tetragonal Al<sub>2</sub>CaSe<sub>4</sub> (I422), (100) surface, t<sub>film</sub> = 3.7 Å; WC; calculated direct band gap: 2.892 eV
rhombohedral ZnHg<sub>3</sub>MgTe<sub>5</sub> (R3m), (11-20) surface, t<sub>film</sub> = 9.1 Å; HSE06; calculated direct band gap: 1.721 eV